Computed values

## MgSb2O4 [P42/mbc], interstitial Mg
HSE06 results
remark: further charges may be stable
transition level above valence band (+2/+1): 2.09 eV
transition level below conduction band (+2/+1): 1.33 eV

## orthorhombic BaN<sub>8</sub>Si<sub>6</sub> [No. 44], point defect v<sub>N</sub>, on the 4c site with fractional coordinates (0.22, 0, 0.54)
HSE06 results
transition level above valence band (-1/-2): 4.27 eV
transition level below conduction band (-1/-2): 0.25 eV

## orthorhombic O<sub>4</sub>SrY<sub>2</sub> [No. 63], point defect F<sub>O</sub>, on the 4c site with fractional coordinates (0, 0.45, 0.25)
r2SCAN with HSE06 band edges results
transition level above valence band (+1/0): 4.67 eV
transition level below conduction band (+1/0): 0.03 eV

## rhombohedral AlPSeZn [No. 160], point defect v<sub>Zn</sub>
r2SCAN with HSE06 band edges results
remark: further charges may be stable
transition level above valence band (-1/-2): 1.50 eV
transition level below conduction band (-1/-2): 1.41 eV

## monoclinic AsSe<sub>2</sub> [No. 5], point defect P<sub>Se</sub>, on the 4c site with fractional coordinates (0.03, 0.28, 0.93)
DD-RSH-CAM results
transition level above valence band (+1/-1): 0.66 eV
transition level below conduction band (+1/-1): 1.17 eV

## GeSb4S7 [P21/m], F on S's site, site 2e at 0.39 0.25 0.04
r2SCAN+rVV10 with HSE06 band edges results
transition level above valence band (+1/-1): 1.38 eV
transition level below conduction band (+1/-1): 0.25 eV

## monoclinic ordered ZnSnAs<sub>0.5</sub>P<sub>1.5</sub> [No. 5], point defect v<sub>Sn</sub>
r2SCAN with HSE06 band edges results
remark: further charges may be stable
transition level above valence band (+2/0): 0.10 eV
transition level below conduction band (+2/0): 1.29 eV

## alpha-quartz GeO<sub>2</sub>, N<sub>O</sub>-N<sub>O</sub>
r2SCAN results
remark: the host may rearrange around N_O–N_O(+2)
transition level above valence band (+2/+1): 0.86 eV